Calculated properties

At the MACE-MPA-0 (machine-learned potential) level, a W-for-Mo substitution in hexagonal MoNi5 (space group P-62m, no. 189) (substituted fraction x = 1/6) shows a substitutional energy of -0.16 eV.
At the HSE06 level, an As-for-Sn substitution (site 2 of 8) in monoclinic ordered Sn0.5Ge0.1875Si0.3125 (space group Pm, no. 6) (substituted fraction x = 1/16) shows a substitutional energy of 0.16 eV.
At the PBEsol level, a Zn-for-Fe substitution (site 2 of 3) in tetragonal Fe6Co3PtNi2 (space group P4/mmm, no. 123) (with 8.33% zinc) shows an electronic DOS in a window of about ±0.4 eV centered on the Fermi energy of 0.951 states/eV per atom, a near-EF spin polarization of -55.93 %, a net magnetic moment of the simulation cell (spin only) of 42.33 μ_B and a maximum atom-resolved spin moment of 2.816 μ_B.
At the LDA level, the (11-20) trigonal SrCa2N2 surface (space group P-3m1, no. 164) (11.8-Å-thick slab) shows a calculated Eg of 0.73 eV.
According to HSE06, orthorhombic LaNi2Al5 (space group Immm, no. 71) has a calculated Eg of 0.00 eV.
At the PBEsol+DMFT level, FeCo3B4 (space group Pm) shows a largest screened d-shell local moment in the paramagnetic phase of 0.639 μ_B and a largest unscreened (instantaneous) d-shell local moment of 1.802 μ_B.
At the r2SCAN level, rhombohedral Rh3Co4 (space group R-3m, no. 166) shows a calculated Eg of 0.00 eV.
At the r2SCAN level, a P-for-Se substitution in monoclinic Pb3SSeTe (space group P21/m, no. 11) (substituted fraction x = 1/4) shows an a-axis length of 8.653 Å, a unit-cell edge length b of 4.366 Å, a length of lattice vector c of 10.89 Å, a ⟨d⟩ from the doped site to its 4 NNs of 2.778 Å and a volume change per atom of -2.173 %.